{"compound": "bare Ir(111) slab", "system": "surface Ir atom (bonded to 9 Ir, and to C and Mg of the adsorbate; 0.1 Å above the adsorbate-free surface's top heavy atom) beside intact adsorbed MgCp2, coverage 0.98 per nm²", "method": "PBEsol ΔSCF on r2SCAN+rVV10 geometries", "remark": "its lab check passed, but had no case like this; partly dissociated, with a bond stretched by over 18%", "core-level Ir 4f7/2 binding energy (from the Fermi level, calibrated to one measured line) [eV]": 60.54, "core-level Ir 4f7/2 binding-energy shift (relative to the substrate's own line) [eV]": -0.27}